[v2-sregTM] Ga3BNP3 (Cm), same cell size and shape as Ga3BNAs3: calculated band gap = 0.0 eV
[DFT (PBEsol)] Sr4HfPbO8 (P2/m): heat of formation = -2.7 eV per atom
[PET-OMat-S (machine-learned potential)] Zr2AuCu (I4/mmm) (remark: doubtful: it relaxed to a cell whose proportions differ from the given one's by over 8%): lowest optical-branch frequency at the BZ center (negative for an imaginary mode) = 83.95 cm^-1
[DFT (PBEsol)] Ti3Ir2In3 (P-62m) (remark: doubtful): resistivity ρ at 300 K = 64 μΩ cm
[SCAN] ZrRhBi (F-43m), (001) biaxial strain, ε = +2%: energy relative to the unstrained structure = 12.91 meV/atom, mean in-plane stress σ∥ (positive = tensile) = 4.673 GPa
[PBEsol+D3] LiCa2AsO (P4/mmm): atomic volume = 17 Å^3/atom
[LAK] tetragonal Bi2Pd: heat of formation = 0.0 eV per atom
[optPBE-vdW] Cu2AuIn (P4/mmm): heat of formation = 0.0 eV per atom
[DFT (PBEsol)] half-Heusler LuNiSb (F-43m) (remark: without LO-TO splitting): highest-frequency Γ mode without LO–TO splitting = 196 cm^-1
[DFT (PBEsol)] Cs2AuCuSe2 (C2/m): Debye temperature ΘD from the average sound velocity = 108.6 K
[HSE06+D3(BJ)] AlAsSe3 (C2/m): calculated band gap = 1.6 eV
[DFT (PBEsol)] PbBiO2F (P21/m): low-frequency dielectric constant = 25
[DFT-LDA] Ta4SiC2Sb (P-6m2): heat of formation = -0.5 eV per atom
[MACE-MPA-0 (machine-learned potential)] Zn2Cd2SeTe3 (C2): atomic volume = 31 Å^3/atom
[HSE06 hybrid DFT] HfSnS2Te2 (P-3m1): DOS near EF (about ±0.2 eV) = 0.147 states/eV per atom
[DFT (PBEsol)] AlAsO4 (I-4), (001) biaxial strain, ε = +1%: energy relative to the unstrained structure = 0.306 meV/atom, mean in-plane stress σ∥ (positive = tensile) = 0.321 GPa
[MACE-MPA-0 (machine-learned potential)] TaNbGe2Si2 (C2/m): K0 = 170 GPa
[WC] YZr2N3 (P-3m1): DOS near EF (about ±0.2 eV) = 0.273 states/eV per atom
[r2SCAN meta-GGA] Ga2Zn (C2/m): DOS near EF (about ±0.2 eV) = 0.333 states/eV per atom, direction-averaged Drude plasma frequency = 11.43 eV, ρ × λ (directional average) = 6.191 10⁻¹⁶ Ω m²
[MACE-MPA-0 (machine-learned potential)] calcium titanate-type MgAl2O4, under uniaxial strain of +1% in the [001] direction: energy relative to the unstrained structure = 0.925 meV/atom, tension-positive uniaxial stress = 3.338 GPa
[r2SCAN meta-GGA] NaAlPH (P63mc), under 2.5 GPa: low-frequency dielectric constant = 9
[LDA+SOC] Fe2As2O7 (C2/m): net magnetic moment μ = 0.7 μB/atom
[DFT (PBEsol)] Ta2SiC (P63/mmc): density = 12.34 g/cm³, mean distance to the closest neighbouring atom = 2.301 Å, unit-cell parameter a = 3.186 Å, cell length c = 12.31 Å, avg. NN distance at the Si site (12 neighbors) = 2.912 Å
[DFT (PBEsol)] BeHg3TeS3 (R3m): heat of formation = -0.3 eV per atom